DFT results

| Formula | Symmetry | Case | experiment | Method | Remark | Result |
|---|---|---|---|---|---|---|
| In5Ga2Sb3As4 | R3m | -3.6% uniaxial strain along [0001], other dimensions held | - | CHGNet 0.3.0 (machine-learned potential) | without LO-TO splitting | top optical phonon 179 cm-1 |
| Ba2Se2S | P-1 | - | - | PBEsol | - | transverse speed of sound in a polycrystal 1.762 km/s; elastic Debye temperature 186.0 K |
| orthorhombic lead dichloride | - | 4 GPa | PbCl2 (Pnma) at ambient pressure: bulk modulus 34 GPa | PBEsol | - | bulk modulus 55 GPa |
| Al₃CuIr | I4mm | - | - | mBEEF | - | density of states within about 0.2 eV of the Fermi level 0.319 states/eV per atom |